In experiments on Co2Si (Pnma), the band gap is 0 eV (metallic, no gap). We ran r2SCAN+rVV10 on alpha-Co₂Si (no spin) and found that its theoretical band gap is 0.00 eV. In the lab, Te (P3121) shows a band gap of 0.34 eV (crystalline Te). We ran PBE+D3(BJ) on Te [Pm3̄m] (started as Pmma) and found that its theoretical band gap is 0.00 eV. We ran vdW-DF-C09 on Pb2SnS3 [P-3m1] (remark: doubtful: the gap is so narrow that the bands may be crossed or inverted) and found that its theoretical band gap is 0.14 eV. We ran DFT (LDA) on Lu₄PtAuAg₂ [R3̄m] and found that its theoretical band gap is 0.00 eV.